[r2SCAN meta-GGA] Ti₆Ru₇Be(077̄2) surface [No. 148]: work function = 3.92 eV